Crystal & System & Functional & Remark & Enthalpy at 298 K relative to the separated reactants [kJ/mol] \\
\hline
an intermediate of the gas-phase ligand exchange HfF4 + AlH3 → HfHF3 + AlH2F & singlet, with both the old and the new bonds & PBE0-D3(BJ)//ωB97X-D3(BJ) & not checked against measurements & -108.6 \\
reactant complex of the gas-phase ligand exchange MoO2Br2 + Al(N(CH3)2)3 → MoO2(N(CH3)2)Br + Al(N(CH3)2)2Br & spin-zero state & ωB97M-V//ωB97X-D3(BJ) & not checked against measurements & -124.4 \\
complex between the products Si(OCH$_3$)$_3$(CH$_2$CHCH$_3$) and Si(OH)(OSiH$_3$)$_3$ of the gas-phase reaction of Si(OCH$_3$)$_3$(CH$_2$CH$_2$CH$_3$) with Si(O)(OSiH$_3$)$_3$ & doublet; second reactant: a molecular model of a non-bridging oxygen, which is an Si-O radical; surface modeled: silica & PW6B95-D3(BJ)//ωB97X-D3(BJ) & not checked against measurements & -161.0 \\
intermediate formed when WF$_6$ undergoes gas-phase ligand exchange with AlH$_3$ to yield WHF$_5$ and AlH$_2$F & singlet, both breaking and forming bonds present & ωB97M-V//ωB97X-D3(BJ) & not checked against measurements & -73.9 \\
reactant complex of the gas-phase protolysis CuCl + CH3CH(CH3)OH → Cu(CH3CH(CH3)O) + HCl & spin-zero state & ωB97M-V//ωB97X-D3(BJ) & not checked against measurements & -126.1 \\
the reactant complex of the gas-phase ligand exchange Nb(CH3)3Cl2 + AlH3 → NbH(CH3)3Cl + AlH2Cl & singlet & r2SCAN-D4//ωB97X-D3(BJ) & not checked against measurements & -69.8 \\
intermediate formed when VOCl$_3$ undergoes gas-phase ligand exchange with BH$_3$ to yield VH(O)Cl$_2$ and BH$_2$Cl & singlet, both breaking and forming bonds present & r2SCAN-D4//ωB97X-D3(BJ) & not checked against measurements & -57.6 \\
intermediate of the gas-phase ligand exchange Rh(C2H4)2(acac) + AlH3 → RhH(C2H4)2 + AlH2(acac) & singlet, with both the old and the new bonds; acac: acetylacetonate & PW6B95-D3(BJ)//ωB97X-D3(BJ) & not checked against measurements & -154.1 \\
pre-reactive complex in the gas-phase reaction of HfI$_4$ with Si(NH$_2$)(OSiH$_3$)$_3$ to give Hf(NH$_2$)I$_3$ and SiI(OSiH$_3$)$_3$ & singlet; second reactant: a molecular model of an amino group on oxide; surface modeled: silicon oxynitride & PW6B95-D3(BJ)//ωB97X-D3(BJ) & not checked against measurements & -135.6 \\
post-abstraction complex for WCl$_5$ + CH$_3$ → WCl$_4$ + CH$_3$Cl (gas phase) & spin multiplicity 3 & PBE0-D3(BJ)//ωB97X-D3(BJ) & not checked against measurements; strong spin-orbit coupling is left out & -134.0 \\
the reactant complex of the gas-phase reaction MoO2Br2 + cyclo[OSiH2OSiH2OSiH2OSiH2] → MoO2(OSiH2OSiH2OSiH2OSiH2Br)Br & singlet; second reactant: a molecular model of a siloxane ring of four Si; surface modeled: silica & PBE0-D3(BJ)//ωB97X-D3(BJ) & not checked against measurements & -26.7 \\
reactant complex (RC) of WCl$_5$(g) + SiH$_3$NHSiH$_3$(g) → W(N(SiH$_3$)$_2$)Cl$_4$(g) + HCl(g) & doublet; second reactant: a molecular model of an imide bridge; surface modeled: silicon nitride & ωB97M-V//ωB97X-D3(BJ) & not checked against measurements; strong spin-orbit coupling is left out & -77.3 \\
reactant complex of the gas-phase reaction Mo(N(CH3)2)4 + SiH3OH → Mo(N(CH3)2)3(OSiH3) + HN(CH3)2 & singlet; second reactant: a molecular model of a lone silanol, in its smallest model; surface modeled: silica & ωB97M-V//ωB97X-D3(BJ) & not checked against measurements & -26.0 \\
reactant complex of the gas-phase oxidative addition Ir(MeCp) + SiH2Cl2 → IrH(SiHCl2)(MeCp) & spin multiplicity 3 & ωB97M-V//ωB97X-D3(BJ) & not checked against measurements; strong spin-orbit coupling is left out & -105.9 \\
intermediate of the gas-phase ligand exchange Mo(CH2CHCH2)Cp(CO)2 + AlH3 → MoHCp(CO)2 + AlH2(CH2CHCH2) & singlet, both breaking and forming bonds present & PW6B95-D3(BJ)//ωB97X-D3(BJ) & not checked against measurements & -51.8 \\
complex between the products Al(CH$_3$)$_2$(NH$_2$) and Si(CH$_3$)(OSiH$_3$)$_3$ of the gas-phase reaction of Al(CH$_3$)$_3$ with Si(NH$_2$)(OSiH$_3$)$_3$ & singlet; second reactant: a molecular model of an amino group on oxide; surface modeled: silicon oxynitride & PW6B95-D3(BJ)//ωB97X-D3(BJ) & not checked against measurements & -131.5 \\
the reactant complex of the gas-phase abstraction HfI4 + CH3 → HfI3 + CH3I & doublet & r2SCAN-D4//ωB97X-D3(BJ) & not checked against measurements; strong spin-orbit coupling is left out & -11.9 \\
pre-reaction complex of the gas-phase insertion TaBr$_5$ + SiH$_2$ → Ta(SiH$_2$Br)Br$_4$ & spin-zero state & r2SCAN-D4//ωB97X-D3(BJ) & not checked against measurements & -126.8 \\
exit-channel complex of the gas-phase HfF$_4$ + SiH$_2$Cl$_2$ → Hf(SiHCl$_2$)F$_3$ + HF silylation & spin-zero state & ωB97M-V//ωB97X-D3(BJ) & not checked against measurements & 155.9 \\
gas-phase MoO$_2$Br$_2$···BH$_3$ adduct formed prior to ligand exchange to MoH(O)$_2$Br and BH$_2$Br & spin-zero state & PW6B95-D3(BJ)//ωB97X-D3(BJ) & not checked against measurements & -89.4 \\
the reactant complex of the gas-phase reaction MoOF4 + Si(OH)3(Si(OH)3) → MoO(Si(OH)3)F3 + SiF(OH)3 & singlet; second reactant: a molecular model of an oxygen vacancy, which is an Si-Si bond; surface modeled: silica & ωB97M-V//ωB97X-D3(BJ) & not checked against measurements & -83.4 \\
intermediate formed when MoCl$_5$ undergoes gas-phase ligand exchange with AlI$_3$ to yield MoCl$_4$I and AlClI$_2$ & doublet, with both the old and the new bonds & ωB97M-V//ωB97X-D3(BJ) & not checked against measurements & -95.9 \\
reactant complex of the gas-phase protolysis MoOCl4 + (CH3)2NNH2 → MoO(CH3N(CH3)NH)Cl3 + HCl & spin-zero state & PBE0-D3(BJ)//ωB97X-D3(BJ) & not checked against measurements & -77.6 \\
pre-reactive complex in the gas-phase reaction of Mo(CO)5 with Si(NH2)(OSiH3)3 to give MoH(NHSi(OSiH3)3)(CO)5 & singlet; second reactant: a molecular model of an amino group on oxide; surface modeled: silicon oxynitride & ωB97M-V//ωB97X-D3(BJ) & not checked against measurements & -115.2 \\